compound	case	method	remark	result
an isolated pair of neutral F and Br atoms	lowest electronic state found, the interaction energy over the bare nuclei's repulsion	scalar-relativistic r2SCAN	not checked against measurements	screening function of the repulsive pair potential at 1 Å 0.00897; screening function of the repulsive pair potential at 1.1 Å 0.00529; screening function of the repulsive pair potential at 1.2 Å 0.00286; screening function of the repulsive pair potential at 1.3 Å 0.00127; screening function of the repulsive pair potential at 1.4 Å 0.000243; screening function of the repulsive pair potential at 1.5 Å -0.000407
an isolated pair of neutral N and Pb atoms	lowest electronic state found, the interaction energy over the bare nuclei's repulsion	scalar-relativistic r2SCAN	not checked against measurements; lacks spin-orbit coupling, which matters here	screening function of the repulsive pair potential at 1.4 Å 0.00129; screening function of the repulsive pair potential at 1.5 Å 0.000565; screening function of the repulsive pair potential at 1.6 Å 7.8e-05; screening function of the repulsive pair potential at 1.8 Å -0.000414; screening function of the repulsive pair potential at 2 Å -0.000547
isolated Br⁰–Cd⁰ atom pair	lowest state found, E_int/V_nn, with V_nn the nuclear repulsion energy	scalar-relativistic r2SCAN	not checked against measurements	screening function of the repulsive pair potential at 2.2 Å -0.000122; screening function of the repulsive pair potential at 2.4 Å -0.000183
an isolated pair of neutral S and Mo atoms	lowest electronic state found, the interaction energy over the bare nuclei's repulsion	scalar-relativistic r2SCAN	not checked against measurements	screening function of the repulsive pair potential at 0.2 Å 0.249; screening function of the repulsive pair potential at 0.25 Å 0.190; screening function of the repulsive pair potential at 0.3 Å 0.150; screening function of the repulsive pair potential at 0.35 Å 0.122; screening function of the repulsive pair potential at 0.4 Å 0.0991; screening function of the repulsive pair potential at 0.45 Å 0.0794
isolated F⁰–Ru⁰ atom pair	lowest state found, E_int/V_nn, with V_nn the nuclear repulsion energy	scalar-relativistic r2SCAN	not checked against measurements	screening function of the repulsive pair potential at 0.2 Å 0.263; screening function of the repulsive pair potential at 0.25 Å 0.205; screening function of the repulsive pair potential at 0.3 Å 0.160; screening function of the repulsive pair potential at 0.35 Å 0.127; screening function of the repulsive pair potential at 0.4 Å 0.103; screening function of the repulsive pair potential at 0.45 Å 0.0845
isolated S⁰–Zn⁰ atom pair	lowest state found, E_int/V_nn, with V_nn the nuclear repulsion energy	scalar-relativistic r2SCAN	not checked against measurements	screening function of the repulsive pair potential at 1.8 Å -0.000248; screening function of the repulsive pair potential at 2 Å -0.000460
an isolated pair of neutral As and Sr atoms	lowest electronic state found, the interaction energy over the bare nuclei's repulsion	scalar-relativistic r2SCAN	not checked against measurements	screening function of the repulsive pair potential at 1.3 Å 0.00344; screening function of the repulsive pair potential at 1.4 Å 0.00248; screening function of the repulsive pair potential at 1.5 Å 0.00179; screening function of the repulsive pair potential at 1.6 Å 0.00128; screening function of the repulsive pair potential at 1.8 Å 0.000606; screening function of the repulsive pair potential at 2 Å 0.000207
isolated P⁰–Zn⁰ atom pair	lowest state found, E_int/V_nn, with V_nn the nuclear repulsion energy	scalar-relativistic r2SCAN	not checked against measurements	screening function of the repulsive pair potential at 0.2 Å 0.264; screening function of the repulsive pair potential at 0.25 Å 0.207; screening function of the repulsive pair potential at 0.3 Å 0.162; screening function of the repulsive pair potential at 0.35 Å 0.127; screening function of the repulsive pair potential at 0.4 Å 0.101; screening function of the repulsive pair potential at 0.45 Å 0.0818